First-principles data

Q: What does CCSD(T)//PBE0-D3(BJ) give for the gas-phase reaction SiMe3Br → SiMe2Br + Me?
A: The bond dissociation enthalpy at 298 K is 384.3 kJ/mol.

Q: What does ωB97M-V//PBE0-D3(BJ) give for the gas-phase reaction SbF3 → SbF2 + F?
A: The bond dissociation enthalpy at 298 K is 483.3 kJ/mol, the ΔrG (298 K, 1 bar) is 441 kJ/mol, the ΔrG (500 K, 1 bar) is 412 kJ/mol and the ΔrG (700 K, 1 bar) is 383 kJ/mol.

Task: estimate the PBE0-D3(BJ) result for the gas-phase reaction CdI → Cd + I.
Answer: bond dissociation enthalpy at 298 K 109.6 kJ/mol and reaction entropy ΔSr (298 K, 1 bar) 76 J/(mol K)

Task: estimate the ωB97M(2)//PBE0-D3(BJ) result for the gas-phase reaction TaF2Cl3 → TaFCl3 + F.
Answer: bond dissociation enthalpy at 298 K 539.6 kJ/mol

Task: estimate the ωB97M-V//PBE0-D3(BJ) result for the gas-phase reaction NiCl2(py) → NiCl2 + pyridine (py: pyridine) (remark: this method missed its lab check).
Answer: bond dissociation enthalpy at 298 K 134.8 kJ/mol, ΔrG (298 K, 1 bar) 92 kJ/mol, ΔrG (500 K, 1 bar) 61 kJ/mol and ΔrG (700 K, 1 bar) 32 kJ/mol

Task: estimate the r2SCAN-D4//PBE0-D3(BJ) result for the gas-phase reaction Bi(NHtBu)3 → Bi(NHtBu)2 + NHtBu (remark: not checked against measurements).
Answer: bond dissociation enthalpy at 298 K 202.6 kJ/mol

Q: What does ωB97M-V//PBE0-D3(BJ) give for the gas-phase reaction As(NHtBu)3 → As(NHtBu)2 + NHtBu (remark: not checked against measurements)?
A: The bond dissociation enthalpy at 298 K is 271.2 kJ/mol, the ΔrG (298 K, 1 bar) is 205 kJ/mol, the ΔrG (500 K, 1 bar) is 157 kJ/mol and the ΔrG (700 K, 1 bar) is 110 kJ/mol.

Task: estimate the r2SCAN-D4//PBE0-D3(BJ) result for the gas-phase reaction Sn(NH2)(NMe2)3 → Sn(NMe2)3 + NH2 (remark: not checked against measurements).
Answer: bond dissociation enthalpy at 298 K 245.0 kJ/mol